Computed values

formula; space group; case; functional; result
orthorhombic barium disilicide; Pnma; -; hybrid DFT (HSE06); largest eigenvalue of the κ_l tensor at room temperature (HSE06 + BTE) 1.48 W m⁻¹ K⁻¹
Cd2MgO3; Cmc2_1; temperature: 300; hybrid DFT (HSE06); "largest eigenvalue of the κ_l tensor at room temperature (HSE06 + BTE) 13.23 W m⁻¹ K⁻¹; HSE06-BTE average κ_lat at room temperature with no isotope scattering 11.38 W m⁻¹ K⁻¹; four-phonon scattering rate normalized to the total rate for heat-carrying phonons at room temperature (BTE at the HSE06 level) 8.0 %; HSE06 BTE mean free path Λ_50 at 50% thermal conductivity accumulation at room temperature 109.7 nm; lattice thermal conductivity κ_a at room temperature (Boltzmann transport, HSE06 hybrid functional) 9.05 W m⁻¹ K⁻¹; HSE06 phonon thermal conductivity in the b direction at room temperature from Boltzmann transport theory 10.83 W m⁻¹ K⁻¹"